- LaV2B6 (Immm), compare: mixture: BEEF-vdW BEEF-vdW formation energy -0.646 eV per atom, σ(ΔEf) over the BEEF-vdW ensemble 0.080 eV per atom, spread of ΔE = E − E(competing-phase mixture) 22 meV atom⁻¹, fraction of the ensemble in which it is lower in energy than the mixture of competing phases 2 %
- HfTi2B6 (R-3m, no. 166), compare: mixture: BEEF-vdW BEEF-vdW formation energy -1.019 eV per atom, σ(ΔEf) over the BEEF-vdW ensemble 0.099 eV per atom, spread of ΔE = E − E(competing-phase mixture) 8 meV atom⁻¹, fraction of the ensemble in which it is lower in energy than the mixture of competing phases 0.00 %
- Li2H (R-3m, no. 166), compare: mixture: BEEF-vdW BEEF-vdW formation energy -0.234 eV per atom, σ(ΔEf) over the BEEF-vdW ensemble 0.095 eV per atom, spread of ΔE = E − E(competing-phase mixture) 9 meV atom⁻¹, fraction of the ensemble in which it is lower in energy than the mixture of competing phases 0.00 %
- Ga2Al4Sb3As3 (I-42d, no. 122), compare: mixture: BEEF-vdW BEEF-vdW formation energy -0.289 eV per atom, σ(ΔEf) over the BEEF-vdW ensemble 0.139 eV per atom, spread of ΔE = E − E(competing-phase mixture) 10 meV atom⁻¹, fraction of the ensemble in which it is lower in energy than the mixture of competing phases 0.00 %